DFT results

Crystal & Symmetry & observed & Method & Remark & Result \\
\hline
tetragonal Ba$_{2}$SrZr$_{3}$O$_{9}$ & P4/mmm & - & SevenNet-l3i5 (machine-learned potential) & - & polycrystalline shear modulus in the Voigt-Reuss-Hill approximation 86.48 GPa; E$_{Hill}$ 217.6 GPa; C11 297.0 GPa; C12 77.55 GPa; C13 76.11 GPa; C33 296.9 GPa \\
rock-salt lead(II) selenide & - & shear modulus 25.3 GPa (300 K, ultrasonic pulse-echo), Young's modulus 64.3 GPa (polycrystal, resonant ultrasound spectroscopy), C11 124 GPa (300 K), C12 19 GPa (300 K), C44 16 GPa (cubic), Poisson's ratio 0.29 (rock salt, ultrasonic sound velocity) & GFN1-xTB (tight binding) & - & polycrystalline shear modulus in the Voigt-Reuss-Hill approximation 48.16 GPa; E$_{Hill}$ 123.9 GPa; C11 288.3 GPa; C12 1.05 GPa; C44 18.19 GPa; Poisson's ratio (Hill) 0.287 \\
hexagonal diamond silicon & - & Si (Fd-3m): Young's modulus 160 GPa (300 K, nominal value); Si (diamond, Fd-3m): shear modulus 67 GPa (298 K, in the (111) plane) & DFT-PBE & - & polycrystalline shear modulus in the Voigt-Reuss-Hill approximation 61.66 GPa; E$_{Hill}$ 150.1 GPa; C11 181.3 GPa; C12 48.50 GPa; C13 32.78 GPa \\
Cu2AlGaO4 & P-3m1 & - & SevenNet-l3i5 (machine-learned potential) & - & polycrystalline shear modulus in the Voigt-Reuss-Hill approximation 64.07 GPa; E$_{Hill}$ 170.1 GPa; C11 239.1 GPa; C12 80.39 GPa; C13 106.0 GPa; C33 508.7 GPa \\
tetragonal FePtPd$_{6}$ & P4/mmm & - & MACE-MPA-0 (machine-learned potential) & - & polycrystalline shear modulus in the Voigt-Reuss-Hill approximation 66.96 GPa; E$_{Hill}$ 178.2 GPa; C11 224.7 GPa; C12 153.8 GPa; C13 148.4 GPa; C33 229.6 GPa \\
monoclinic Ga$_{4}$Al$_{2}$P$_{3}$As$_{3}$ & Cm & - & GFN1-xTB (tight binding) & - & polycrystalline shear modulus in the Voigt-Reuss-Hill approximation 33.53 GPa; E$_{Hill}$ 84.95 GPa; Poisson's ratio (Hill) 0.267; estimated Vickers hardness (empirical correlation) 5.063 GPa; polycrystalline longitudinal elastic wave velocity v$_{l}$ 5.142 km s⁻¹; transverse sound velocity v$_{t}$ of the polycrystalline aggregate 2.900 km s⁻¹ \\
tetragonal WTaO$_{4}$ & P-42$_{1}$m & - & PET-OMat-S (machine-learned potential) & doubtful: it relaxed to a cell whose proportions differ from the given one's by over 8% & polycrystalline shear modulus in the Voigt-Reuss-Hill approximation 77.61 GPa; E$_{Hill}$ 206.7 GPa; C11 260.1 GPa; C12 185.4 GPa; C13 155.5 GPa; C33 336.7 GPa \\
orthorhombic CdZn$_{3}$O$_{4}$ & Amm2 & - & SevenNet-l3i5 (machine-learned potential) & - & polycrystalline shear modulus in the Voigt-Reuss-Hill approximation 26.17 GPa; E$_{Hill}$ 72.65 GPa; Poisson's ratio (Hill) 0.388; polycrystalline longitudinal elastic wave velocity v$_{l}$ 5.110 km s⁻¹; transverse sound velocity v$_{t}$ of the polycrystalline aggregate 2.186 km s⁻¹; elastic-constant Debye temperature T$_{D}$ 304.3 K \\
trigonal SiGe & P3m1 & - & DFT (LDA) & - & polycrystalline shear modulus in the Voigt-Reuss-Hill approximation 57.71 GPa; E$_{Hill}$ 141.5 GPa; C11 171.3 GPa; C12 51.14 GPa; C13 35.14 GPa \\
zinc-blende aluminium phosphide & F-43m & - & PET-MAD-S 1.6 (machine-learned potential) & - & polycrystalline shear modulus in the Voigt-Reuss-Hill approximation 47.76 GPa; E$_{Hill}$ 119.4 GPa; C11 122.4 GPa; C12 58.39 GPa; C44 62.46 GPa; Poisson's ratio (Hill) 0.250 \\
tetragonal BaMnPBi & I4/mmm & - & PET-OMat-S (machine-learned potential) & - & polycrystalline shear modulus in the Voigt-Reuss-Hill approximation 17.85 GPa; E$_{Hill}$ 43.20 GPa; Poisson's ratio (Hill) 0.210; polycrystalline longitudinal elastic wave velocity v$_{l}$ 2.732 km s⁻¹; transverse sound velocity v$_{t}$ of the polycrystalline aggregate 1.655 km s⁻¹; elastic-constant Debye temperature T$_{D}$ 180.3 K \\
tetragonal TaCoAl$_{2}$ & I4/mmm & - & PET-OMat-S (machine-learned potential) & not the ground state & polycrystalline shear modulus in the Voigt-Reuss-Hill approximation 36.00 GPa; E$_{Hill}$ 99.41 GPa; C11 167.6 GPa; C12 148.4 GPa; C13 114.2 GPa; C33 167.2 GPa \\